Calculations on a two-dimensional structure of ZrSnSe4 with DFT-PBEsol yield a workfunction of 5.84 eV. Calculations on a two-dimensional structure of MoSnS2Te2 with r2SCAN+rVV10 (remark: doubtful) yield a workfunction of 4.81 eV. Calculations on a sheet of GeSb2Se4 (+1.5% biaxial strain in its plane) with DFT (LDA) (remark: doubtful) yield a workfunction of 4.96 eV. Calculations on a two-dimensional structure of HfTeO2 with DFT-PBE yield a workfunction of 3.80 eV. With DFT-PBE, we obtain for a two-dimensional structure of MoReS2Se2 (strained +1.6% along both in-plane axes) a workfunction of 4.30 eV. Calculations on a sheet of PbTl2GeTe2 (-1.2% uniaxial strain along a shortest lattice vector) with DFT-PBEsol yield a workfunction of 5.14 eV. Calculations on a two-dimensional structure of AuF2 with DFT-PBEsol (remark: doubtful: it relaxed to a cell whose proportions differ from the given one's by over 8%) yield a workfunction of 6.21 eV. Calculations on a sheet of MoVS4 with DFT-PBEsol yield a workfunction of 5.97 eV. With PBE+D3(BJ), we obtain for a sheet of CdO (+2.4% biaxial strain in its plane) a workfunction of 4.31 eV. With DFT (LDA), we obtain for a two-dimensional structure of TiVSe2Te2 (strained +2% along both in-plane axes) (remark: doubtful) a workfunction of 4.92 eV. With DFT-r2SCAN, we obtain for a two-dimensional structure of CuNi2I6 (remark: doubtful) a workfunction of 5.71 eV. With DFT-PBEsol, we obtain for a two-dimensional structure of TaWS4 (uniaxial strain of +1.5% in the sheet plane, transverse to the shortest primitive vector) a workfunction of 5.88 eV.